compound & space group & case & method & average lattice thermal conductivity at room temperature [W/(m·K)] & phonon thermal conductivity perpendicular to the c-axis at room temperature [W/(m·K)] & c-axis component of the lattice thermal conductivity tensor at room temperature [W/(m·K)] & average κ$_L$ at room temperature (isotopically pure) [W/(m·K)] \\
\hline
HfSnO$_4$ & I-4m2 & -0.8% biaxial strain in the (110) plane & PET-OMAD-S (machine-learned potential) & 16.92 & 20.81 & 9.145 & 17.11 \\